First-principles data

Within r²SCAN on HSE06 geometries, the Lu–Lu complex (LuHf–LuHf) in m-hafnium(IV) oxide (charge -1, spin 1/2, about C1 symmetry, nucleus: O with 2 Hf at 2.00 to 2.12 Å and 1 Lu at 2.15 Å, 2.85 Å from the atom with the most spin) (remark: this charge is never the stable one) is found to have an electric quadrupole interaction constant eQV_zz/h of O-17 of -1.27 MHz and a Voronoi atomic spin population ρ of 0.050 electrons.